DFT results

Formula & Symmetry & Functional & Average distance from the B site to its 6 nearest neighbors [Å] \\
\hline
Sc3BN4 & C2/m & DFT (PBEsol) & 2.077 \\